## WSSe, 2D sheet, +4% uniaxial strain along a shortest lattice vector, other dimensions held
PBEsol results
electron affinity: 3.93 eV

## ordered WSe0.5Te1.5, 2D sheet, +1.5% uniaxial strain in its plane, at right angles to a shortest lattice vector
PBE results
remark: doubtful
electron affinity: 3.56 eV

## ordered SnS0.5Se0.5, 2D sheet
PBEsol results
remark: doubtful: the k-points may have missed a band edge, or a crossing of bands
electron affinity: 3.25 eV

## WTeO, sheet
PBE results
electron affinity: 3.28 eV

## ordered Hf0.5Zr0.5Se3, 2D sheet, +2% biaxial strain in its plane
r2SCAN results
remark: doubtful
electron affinity: 4.88 eV

## ZrSSe, 2D sheet
HSE06@PBE results
remark: doubtful
electron affinity: 4.72 eV

## MoSe2, 2D sheet
WC results
electron affinity: 3.78 eV

## GeBiSbTe4, sheet, +2% biaxial strain in its plane
LDA results
remark: doubtful
electron affinity: 5.53 eV

## Al3Se2S, 2D sheet
PBE results
electron affinity: 3.91 eV

## CuInSe2, sheet, on the lattice of CuInTe2
PBE results
electron affinity: 4.66 eV

## ZnGeBr5Cl, 2D sheet
PBEsol results
remark: doubtful
electron affinity: 5.34 eV

## NaGaI4, 2D sheet
PBEsol results
electron affinity: 4.98 eV

## Ge2SbAlS5, sheet, -1.6% biaxial strain in its plane
HSE06 results
remark: doubtful
electron affinity: 4.08 eV

## InSe, 2D sheet
HSE06@PBE results
electron affinity: 4.01 eV

## CdI2, sheet
PBE+D3 results
electron affinity: 3.96 eV

## PbBr2, sheet
revPBE results
electron affinity: 3.97 eV

## SnO2, 2D sheet, on the lattice of PtO2
LDA results
electron affinity: 5.69 eV

## HfS2, 2D sheet, +1% uniaxial strain along a shortest lattice vector
PBEsol results
electron affinity: 5.17 eV

## SnPtS2Se2, sheet, -1.2% biaxial strain in its plane
PBE results
remark: doubtful
electron affinity: 5.01 eV

## Al2SeS, sheet, +1.5% biaxial strain in its plane
HSE06 results
electron affinity: 3.76 eV

## GeS, 2D sheet, -1.2% uniaxial strain in its plane, at right angles to a shortest lattice vector
HSEsol results
electron affinity: 3.03 eV

## Pt3CdSe4, 2D sheet
HSEsol results
remark: doubtful
electron affinity: 5.14 eV

## BiSbSe3, sheet, +2.4% biaxial strain in its plane
PBE results
electron affinity: 5.37 eV

## SnTe, 2D sheet
PBEsol results
remark: doubtful: the k-points may have missed a band edge, or a crossing of bands
electron affinity: 3.40 eV

## ordered GeS0.5Se0.5, 2D sheet, +1% uniaxial strain along a shortest lattice vector
PBEsol results
electron affinity: 3.40 eV

## As2Se3, 2D sheet, +2.4% uniaxial strain in its plane, at right angles to a shortest lattice vector, other dimensions held
PBE results
electron affinity: 4.57 eV

## BiInSe2Te, 2D sheet, +0.5% biaxial strain in its plane
PBEsol results
remark: doubtful
electron affinity: 4.89 eV

## SrBi2O4, 2D sheet, -0.75% biaxial strain in its plane
HSE06@PBE results
electron affinity: 1.77 eV

## ordered W0.5Mo0.5Te2, 2D sheet, +1.6% biaxial strain in its plane
HSE06 results
electron affinity: 3.79 eV

## ordered Ga2S0.5SeTe1.5, 2D sheet
PBE results
remark: doubtful
electron affinity: 4.15 eV

## WSe2, 2D sheet
HSEsol results
electron affinity: 3.33 eV

## CuF2, 2D sheet
PBEsol results
electron affinity: 6.83 eV